First-principles data

- fluorinated anatase TiO2(001), with 4.7 terminal F per nm², etch step HF(g) → F (on 1 Ti) + H (on 1 O), with the surface's Ti-F formed (HF splitting its H-F bond, starting over Ti and O), 1.28 nm² cell: r2SCAN+rVV10 Bader charge of the reacting Ti atom at the transition state 2.37 e, Bader charge of the reacting O atom at the transition state -1.14 e, Bader charge of the reacting F atom at the transition state -0.72 e, Bader charge of the reacting H atom at the transition state 0.71 e